crystal  space group  system  theory  remark  result
Ti₂GeO₆  P4₂/mnm  (001) face, 8.8 Å thick film  r²SCAN  -  electron affinity χ 4.70 eV
Ba3Ti2InO9  P-3m1  neutral Ba vacancy (site 1 of 2), 30-atom cell, from the pure elements  GGA-PBEsol  doubtful  E_form 9.36 eV
In3AsS2  Immm  neutral As vacancy, 30-atom cell  r²SCAN  -  density of electronic states g(E) within roughly 0.4 eV on either side of the Fermi level 0.238 states/eV per atom
Al₆GaAs₇  I4̄m2  neutral lithium interstitial (Liᵢ), 28-site supercell  DFT-LDA  -  computed maximum bandgap in the neighbourhood of the Fermi energy 1.271 eV; computed E_gap (HOMO-LUMO) 0.000 eV